First-principles data

crystal; symmetry; case; functional; remark; result
hafnium(IV) oxide; Pca21; O_i center, net magnetization 1 μB (q = -1), 0 μB (q = -2); HSE; one charge is never the lowest (negative U); "charge-state transition level (2−/−) referenced to the VBM 1.85 eV; charge-state transition level (2−/−) under the CBM 4.24 eV"
Co atom inserted into amorphous TiSi2O6; -; averaged over the lowest-energy site in each cell; PBEsol on r2SCAN geometries; "not checked against measurements; a learned potential made the glass; charge or spin leaves the guest in some cells; this method may prefer other sites"; charge-state transition level (0/+) referenced to the VBM 2.38 eV
InAl3P4; P-43m; La_Al center, atomically ordered alloy; r2SCAN with HSE06 band edges; "less sure for a partly filled d or f shell; the host's gap may be too narrow"; "charge-state transition level (0/+) referenced to the VBM 0.22 eV; charge-state transition level (0/+) under the CBM 2.18 eV"
α-aluminum(III) oxide; R-3c; W_i center, μ_tot(q = +6) = 0 μB, μ_tot(q = +5) = 1 μB, q = +5 in a metastable atomic configuration; DD-r2SCAN; "the same atoms are lower as another defect; one charge is never the lowest (negative U); an unsure charge correction"; "charge-state transition level (5+/6+) referenced to the VBM 1.03 eV; charge-state transition level (5+/6+) under the CBM 9.12 eV"
diamond cubic elemental silicon; Fd-3m; (Pt_Si–Se_Si) defect complex, most favourable atomic arrangement for each defect charge; r²SCAN; -; "charge-state transition level (+/2+) referenced to the VBM 0.13 eV; d(E_T − E_V)/dp, +2/+1 level -2 meV/GPa; pressure coefficient of the (+2/+1) transition level relative to the conduction band, as depth below the CBM -16 meV/GPa"
adsorbed Al atom on suspended monolayer GeSe with the puckered, black-phosphorus-like structure; -; -; rev-vdW-DF2; "the same atoms are lower as another defect; its spin or shape changed in this method; such values missed their lab check"; "charge-state transition level (0/+) referenced to the VBM 0.89 eV; charge-state transition level (0/+) under the CBM 0.29 eV; Fermi-level position of the +1/0 charge-state transition, with the vacuum level as zero -3.82 eV; charge-state transition level (−/0) referenced to the VBM 0.68 eV; charge-state transition level (−/0) under the CBM 0.51 eV; Fermi-level position of the 0/-1 charge-state transition, with the vacuum level as zero -4.03 eV"
monoclinic ZrO2; P21/c; Se on O's site, on the O site with 3 Zr neighbours at a mean 2.09 Å, net spin 0 μB at charge +2 and 1 μB at charge +1, in a metastable form at charge +2; r²SCAN; "it has rearranged away from the named sites; one charge is never the lowest (negative U); this method missed its lab check"; "charge-state transition level (+/2+) referenced to the VBM 1.82 eV; charge-state transition level (+/2+) under the CBM 2.34 eV"
beta-trisilicon tetranitride; -; (B_Si–C_Si) defect complex, μ_tot(q = +1) = 2 μB, μ_tot(q = 0) = 1 μB, q = 0 in a metastable atomic configuration; HSE; -; "charge-state transition level (0/+) referenced to the VBM 0.86 eV; charge-state transition level (0/+) under the CBM 4.91 eV"
hafnium zirconate; Pc; La_Zr center, net magnetization 1 μB (q = 0), 0 μB (q = -1); HISS; "the same atoms are lower as another defect; this method missed its lab check"; "charge-state transition level (−/0) referenced to the VBM 1.18 eV; charge-state transition level (−/0) under the CBM 5.32 eV"
Ga7AlAs8; F-43m; Cd_Al center, atomically ordered alloy; HSE; "spin-orbit coupling matters here, and is left out; may be too deep; not checked against measurements"; "charge-state transition level (−/0) referenced to the VBM 0.12 eV; charge-state transition level (−/0) under the CBM 1.36 eV"
InAl3As4; P-43m; interstitial Pd, an ordered alloy; DD-RSH-CAM; "a lower state may be missing; less sure for a partly filled d or f shell; this method missed its lab check"; "charge-state transition level (0/+) referenced to the VBM 0.17 eV; charge-state transition level (0/+) under the CBM 2.08 eV"
diamond-cubic Ge; Fd-3m; vacancy of Ge next to a vacancy of Ge, in its lowest form at each charge; HSEsol; the spin is unsure; "charge-state transition level (3−/2−) referenced to the VBM 0.62 eV; d(E_T − E_V)/dp, -2/-3 level 9 meV/GPa; pressure coefficient of the (-2/-3) transition level relative to the conduction band, as depth below the CBM 39 meV/GPa"
Mn on Mo's site beside an adatom of H in free-standing monolayer 2H-MoTe2; -; -; r2SCAN+rVV10; "the same atoms are lower as another defect; such values missed their lab check"; "charge-state transition level (0/+) referenced to the VBM 0.19 eV; charge-state transition level (0/+) under the CBM 0.99 eV; Fermi-level position of the +1/0 charge-state transition, with the vacuum level as zero -4.89 eV; charge-state transition level (−/0) referenced to the VBM 0.74 eV; charge-state transition level (−/0) under the CBM 0.43 eV; Fermi-level position of the 0/-1 charge-state transition, with the vacuum level as zero -4.33 eV"
GaAl3P4; P-43m; Ir_Al center, atomically ordered alloy; DD-RSH-CAM; "spin-orbit coupling matters here, and is left out; less sure for a partly filled d or f shell; a charge may not be stable"; "charge-state transition level (2−/−) referenced to the VBM 2.39 eV; charge-state transition level (2−/−) under the CBM 0.07 eV"
rhombohedral lanthanum aluminium oxide; -; Ni_i center; r2SCAN with HSE06 band edges; "not converged with the cell's size; a lower state may be missing; less sure for a partly filled d or f shell; r2SCAN misplaces the host's 4f levels; the carriers may be the host's own; a charge may not be stable; the host's gap may be too narrow"; "charge-state transition level (2+/3+) referenced to the VBM 0.46 eV; charge-state transition level (2+/3+) under the CBM 4.86 eV"
rutile germanium(IV) oxide; P42/mnm; Ir_Ge center; HSE; "spin-orbit coupling matters here, and is left out; less sure for a partly filled d or f shell; the host's gap may be too narrow"; "charge-state transition level (0/+) referenced to the VBM 1.43 eV; charge-state transition level (0/+) under the CBM 2.34 eV; charge-state transition level (−/0) referenced to the VBM 2.81 eV; charge-state transition level (−/0) under the CBM 0.97 eV"
hexagonal lanthanum sesquioxide; -; Sb_La center, μ_tot(q = -1) = 1 μB, μ_tot(q = -2) = 0 μB, q = -2 in a metastable atomic configuration; DD-r2SCAN; one charge is never the lowest (negative U); "charge-state transition level (2−/−) referenced to the VBM 4.27 eV; charge-state transition level (2−/−) under the CBM 1.77 eV"
4H-carborundum; -; (Mg_Si–v_Si) defect complex, kk configuration on Si sites, total magnetic moment 1 μ_B for q = -1 and 2 μ_B for q = -2, metastable configuration for q = -2; DD-r2SCAN; "the same atoms are lower as another defect; may be a broken-symmetry spin state; the spin is unsure; the pair isn't bound at some charges"; "charge-state transition level (2−/−) referenced to the VBM 1.60 eV; charge-state transition level (2−/−) under the CBM 1.91 eV"
cubic diamond (carbon); -; (Be_C–v_C) defect complex, net magnetization 0 μB (q = 0), 1 μB (q = -1); r²SCAN; this method missed its lab check; "charge-state transition level (−/0) referenced to the VBM 1.60 eV; charge-state transition level (−/0) under the CBM 2.75 eV"
rutile titanium(IV) oxide; P42/mnm; F_O center, net magnetization 0 μB (q = +1), 1 μB (q = 0); HISS; "depends on the cell's size; this method missed its lab check"; "charge-state transition level (0/+) referenced to the VBM 3.35 eV; charge-state transition level (0/+) under the CBM 0.81 eV"
orthorhombic diantimony triselenide; Pnma; B_Se center, 4c Wyckoff site, 5 Sb neighbors, mean distance 3.00 Å; DD-RSH-CAM; -; "charge-state transition level (+/3+) referenced to the VBM 0.98 eV; charge-state transition level (+/3+) under the CBM 0.40 eV; charge-state transition level (−/+) referenced to the VBM 1.03 eV; charge-state transition level (−/+) under the CBM 0.34 eV; charge-state transition level (3−/−) referenced to the VBM 1.04 eV; charge-state transition level (3−/−) under the CBM 0.33 eV"
wurtzite CdS; P63mc; interstitial Pt; G0W0@r2SCAN + r2SCAN+rVV10 relaxation energies; "a lower state may be missing; spin-orbit coupling matters here, and is left out; less sure for a partly filled d or f shell; not converged with the cell's size; not checked against measurements"; "charge-state transition level (+/2+) referenced to the VBM 0.72 eV; charge-state transition level (0/+) referenced to the VBM 1.07 eV"
YAG (yttrium aluminium garnet); Ia-3d; Ir_Y center; DD-RSH-CAM; "spin-orbit coupling matters here, and is left out; less sure for a partly filled d or f shell; the carriers may be the host's own; a charge may not be stable; the host's gap may be too wide"; "charge-state transition level (2+/3+) referenced to the VBM 1.08 eV; charge-state transition level (2+/3+) under the CBM 7.00 eV"
periclase (magnesium monoxide); -; (Ga_Mg–Sc_Mg) defect complex, most favourable atomic arrangement for each defect charge; r²SCAN; "the pair may not be bound; not checked against measurements"; "charge-state transition level (0/2+) referenced to the VBM 4.33 eV; d(E_T − E_V)/dp, +2/0 level 28 meV/GPa; pressure coefficient of the (+2/0) transition level relative to the conduction band, as depth below the CBM 33 meV/GPa"